Calculated properties

According to r²SCAN+D3(BJ)-ATM, CsMgF3 (space group Pm-3m, No. 221) (initialized in the P4/mbm phase) has an energy per atom referenced to the Pm-3m structure of 0.00 meV per atom.